Calculations on seleninyl difluoride (space group #1) (at 1 GPa) with DFT-LDA (remark: without LO-TO splitting) yield a highest phonon wavenumber at q = 0 (without LO–TO splitting) of 853 cm-1.

With HSE06 hybrid DFT, we obtain for CdSnZn2Te4 (space group I-4) (+1.5% uniaxial strain along [001]) (remark: without LO-TO splitting) a highest phonon wavenumber at q = 0 (without LO–TO splitting) of 167 cm-1.

With PET-OMat-S (machine-learned potential), we obtain for Ba2Ir2RhAuB4 (space group C222) (remark: without LO-TO splitting) a highest phonon wavenumber at q = 0 (without LO–TO splitting) of 638 cm-1.

Calculations on Al2CuNiPt2Ti2 (space group #115) (-3% uniaxial strain along [001], other dimensions held) with r2SCAN meta-GGA (remark: without LO-TO splitting) yield a highest phonon wavenumber at q = 0 (without LO–TO splitting) of 367 cm-1.

With PET-OMat-S (machine-learned potential), we obtain for CuBiO4 (space group #65) (+0.5% biaxial strain in the (001) plane) (remark: without LO-TO splitting) a highest phonon wavenumber at q = 0 (without LO–TO splitting) of 532 cm-1.

With PET-OMat-S (machine-learned potential), we obtain for AlCoO3 (space group #148) (remark: without LO-TO splitting) a highest phonon wavenumber at q = 0 (without LO–TO splitting) of 710 cm-1.

Calculations on CGe2Si5 (space group I-42m) (+0.75% shear strain between [110] and [001]) with GGA-PBEsol (remark: without LO-TO splitting) yield a highest phonon wavenumber at q = 0 (without LO–TO splitting) of 666 cm-1.

Calculations on Hg2SnTeSSe (space group #4) with PET-MAD-S 1.6 (machine-learned potential) (remark: without LO-TO splitting) yield a highest phonon wavenumber at q = 0 (without LO–TO splitting) of 277 cm-1.